Computed values

crystal; space group; system; functional; result; experiment
tetragonal GaBF₄; I4̄2m, tetragonal; (110) face; DFT (r2SCAN); ionization potential (IP) 7.9 eV; -
Cu2CdGeTe2S2; C2; (101) surface; DFT (r2SCAN); surface energy per unit area 0.4 J m⁻²; -
trigonal intermetallic PtAu₂; P3̄m1, trigonal; -; r2SCAN+rVV10; bulk modulus K 205 GPa; -
monoclinic YInS₃ (yttrium indium sulfide); P2₁/m, monoclinic; -; HSE06+D3; formation energy per atom -1.5 eV atom⁻¹; -
Ca11Zn(O2)6F12; P1; -; DFT (r2SCAN); "shear modulus 39 GPa; elastic modulus 102 GPa"; -
orthorhombic Ti₄N (titanium nitride); Cmmm, orthorhombic; dilute Cr impurity; DFT (r2SCAN); "ΔH_sol(Cr) 0.85 eV; chromium solution energy E_sol at saturation 0.85 eV; volume change per Cr solute atom -2.6 Å^3"; -
Gd2Ni2Al; Immm; -; r2SCAN+rVV10; "calculated density 8.15 g/cc; decomposition energy (negative if stable) -12 meV/atom; atomisation energy per atom 4.89 eV atom⁻¹; density of states at the Fermi energy 0.69 per eV per atom"; -
rhombohedral Y₂AsO; R3̄m, rhombohedral; -; DFT (r2SCAN); V/N 19 Å3/atom; -
GdBCO (Cu₃GdBa₂O₇); -; -; DFT (r2SCAN); "shear modulus 65 GPa; elastic modulus 166 GPa"; -
defect chalcopyrite HgGa2Se4; I-4; -; G0W0 with spin-orbit coupling; computed bandgap 2.0 eV; band gap = 1.95 eV (single crystal, photoelectric measurements)
tetragonal intermetallic MgPd₃; I4/mmm, tetragonal; -; DFT (r2SCAN); formation energy per atom -0.5 eV atom⁻¹; -
Cu3SI; Pnma; -; r2SCAN+rVV10; "calculated density 6.03 g/cc; decomposition energy (negative if stable) 78 meV/atom; atomisation energy per atom 3.52 eV atom⁻¹"; -